DFT results

At the r2SCAN+rVV10 level, C5H4AgN2O6Re (No. 14) shows a shear modulus G of 5.8 GPa, a Young's modulus of 16.0 GPa, a transverse contraction ratio of 0.37, a crystal density of 3.46 g/cm³, an incompressibility K of 17.0 GPa and a universal anisotropic index of 7.6.